DFT results

Calculations on hafnium ruthenium platinum silicide (HfRuPtSi2) (space group I-4m2, No. 119) with HISS yield a mean density of states in a window of roughly ±0.4 eV centred on EF of 0.262 states/eV per atom.
Calculations on the Au-Ag-Zn compound Au12AgZn3 (space group P4/mmm, No. 123) with DFT (LDA) yield a mean density of states in a window of roughly ±0.4 eV centred on EF of 0.287 states/eV per atom.
Calculations on the Mg-Ni-Al compound Mg2NiAl3 (space group P63/mmc, No. 194) with DFT-r2SCAN yield a mean density of states in a window of roughly ±0.4 eV centred on EF of 0.299 states/eV per atom.
With AM05, we obtain for cobalt gold silicide (Co2AuSi4) (space group R-3m, No. 166) a mean density of states in a window of roughly ±0.4 eV centred on EF of 0.396 states/eV per atom.
Calculations on neutral interstitial O (O_i) in V-Rh-Cu compound V6RhCu (space group Pm-3, No. 200) (periodic cell with 32 atoms) with DFT-r2SCAN yield a mean density of states in a window of roughly ±0.4 eV centred on EF of 0.971 states/eV per atom.
Calculations on a Si dopant on a C site (Si_C) (site 2 of 3) in titanium vanadium aluminum carbide (Ti4VAl2C3) (space group R3m, No. 160) (1-in-12 replacement) with DFT-HSE06 yield a mean density of states in a window of roughly ±0.4 eV centred on EF of 0.315 states/eV per atom.
Calculations on gold indium lead antimonide (Au4InPbSb2) (space group Fmmm, No. 69) with BEEF-vdW yield a mean density of states in a window of roughly ±0.4 eV centred on EF of 0.438 states/eV per atom.
Calculations on Sc6IrAg5 (space group Immm) with HSE12s yield a mean density of states in a window of roughly ±0.4 eV centred on EF of 0.570 states/eV per atom.
With DFT-HSE06, we obtain for neutral interstitial H (H_i) in La-Pt-Au compound La2Pt2Au (space group P4/mbm, No. 127) (periodic cell with 30 atoms) a mean density of states in a window of roughly ±0.4 eV centred on EF of 0.423 states/eV per atom.
With r²SCAN+D3(BJ)-ATM, we obtain for a Li dopant on a Mg site (Li_Mg) (next to 1 Cu, 9 Mg and 2 Y) in Mg-Y-Cu compound Mg11YCu (space group C2/m, No. 12) (9.09% Li substitution) a mean density of states in a window of roughly ±0.4 eV centred on EF of 0.468 states/eV per atom.
With DFT (LDA), we obtain for the neutral Ga vacancy (V_Ga) in yttrium gallium nitride (Y3GaN) (space group Pm-3m, No. 221) (periodic cell with 40 atoms) a mean density of states in a window of roughly ±0.4 eV centred on EF of 0.588 states/eV per atom.
Calculations on a Ga dopant on a Sn site (Ga_Sn) in Pd-Au-Sn compound PdAu2Sn3 (space group R-3c, No. 167) (16.7% Ga substitution) with DFT-PBEsol yield a mean density of states in a window of roughly ±0.4 eV centred on EF of 0.372 states/eV per atom.
Calculations on the neutral Au vacancy (V_Au) in Pd-Au-Ag compound Pd6Au2Ag (space group C2/m, No. 12) (periodic cell with 36 atoms) with DFT-PBEsol yield a mean density of states in a window of roughly ±0.4 eV centred on EF of 1.282 states/eV per atom.
With HSEsol, we obtain for La4IrSe2S (space group P2/m, No. 10) a mean density of states in a window of roughly ±0.4 eV centred on EF of 0.465 states/eV per atom.
With DFT-HSE06, we obtain for W substituting for Nb in NiNbP2 (space group P63/mmc) (1 in 8) a mean density of states in a window of roughly ±0.4 eV centred on EF of 0.284 states/eV per atom.
Calculations on As substituting for Te in 1T-HfTe2 (space group P-3m1) (1 in 18) with rVV10 yield a mean density of states in a window of roughly ±0.4 eV centred on EF of 0.239 states/eV per atom.
Calculations on a Zn dopant on an Au site (Zn_Au) (next to 6 Ag and 6 Au) in Au-Ag compound Au7Ag2 (space group P-31m, No. 162) (1-in-21 replacement) with r²SCAN+SOC (remark: doubtful) yield a mean density of states in a window of roughly ±0.4 eV centred on EF of 0.289 states/eV per atom.
With optB88-vdW, we obtain for the neutral Cu vacancy (V_Cu) (next to 8 Au and 6 Cu) in Mg-Au-Cu compound MgAu5Cu4 (space group P4/mmm, No. 123) (periodic cell with 40 atoms) a mean density of states in a window of roughly ±0.4 eV centred on EF of 0.292 states/eV per atom.
Calculations on a neutral In-on-Sb antisite (In_Sb) in gold indium antimonide (Au4In2Sb) (space group P21/m, No. 11) (periodic cell with 28 atoms) with DFT-r2SCAN yield a mean density of states in a window of roughly ±0.4 eV centred on EF of 0.367 states/eV per atom.
With r²SCAN+D3(BJ)-ATM, we obtain for an In dopant on an Al site (In_Al) in Ca-Au-Al compound CaAu8Al4 (space group C2/m, No. 12) (1-in-8 replacement) a mean density of states in a window of roughly ±0.4 eV centred on EF of 0.302 states/eV per atom.
Calculations on a P dopant on a N site (P_N) in anti-ReO3-type Na3N (1-in-8 replacement) with DFT-HSE06 yield a mean density of states in a window of roughly ±0.4 eV centred on EF of 0.539 states/eV per atom.
With DFT-PBEsol, we obtain for the Ag-Cu compound Ag3Cu2 (space group R-3m, No. 166) a mean density of states in a window of roughly ±0.4 eV centred on EF of 0.288 states/eV per atom.
Calculations on Pd4Ag5 (space group C2/m) with HSE03 yield a mean density of states in a window of roughly ±0.4 eV centred on EF of 0.257 states/eV per atom.
Calculations on a neutral Ca vacancy in Ba3Ca (space group Fm-3m) (32-atom cell) with DFT-HSE06 yield a mean density of states in a window of roughly ±0.4 eV centred on EF of 1.312 states/eV per atom.